First-principles data

When Zr2PtSi [Amm2] is calculated with r2SCAN, the real part of the relative permittivity at 633 nm is 0.93 and the imaginary part of the relative permittivity at 633 nm is 20.